First-principles data

Crystal; Space group; Case; Functional; Result
Ta2VFe3; P63/mmc; -; PBEsol; V/N 13.0 Å³ per atom
cubic Mg2NiAg intermetallic; Fm-3m, No. 225; -; PBEsol; formation energy per atom -0.13 eV atom⁻¹
trigonal TiRuAl3 intermetallic; P3m1, No. 156; -; r2SCAN; "R at 589 nm 46.93 %; index of refraction n for 589 nm light 3.240; k at 589 nm 2.538; index of refraction n for 193 nm light 1.660; k at 193 nm 2.447"
NbVSi3C5; P3m1; -; PBEsol; density of states within about 0.2 eV of the Fermi energy 0.351 states/eV per atom
Sn4SeS3; Pm; -2.4% biaxial strain in the (010) plane; N12; V/N 23.9 Å³ per atom
tetragonal KIn3As2Se2; P-4m2, No. 115; -; SG4; me* 0.07 m_0
monoclinic Fe7Co2Al3 intermetallic; C2/m, No. 12; -; LDA; net magnetic moment μ 1.24 μ_B/atom
tetragonal Cd3Dy intermetallic; I4/mmm, No. 139; -1.2% uniaxial strain along [110]; SevenNet-l3i5 (machine-learned potential); V/N 23.3 Å³ per atom